DFT results

HSE06 predicts that a (100) film of CaMgBi (about 9 Å thick (on the ordered crystal's own axes), with Sr for the outermost Ca) has a theoretical energy band gap of 0.0 eV.
LDA predicts that YZr2N3 [I4/mmm, tetragonal] has a theoretical energy band gap of 0.0 eV.